According to r2SCAN+rVV10, cubic scandium(III) nitride has an energy of formation of -2.26 eV per atom. When it is measured, the formation enthalpy is -67.5 kcal/mol.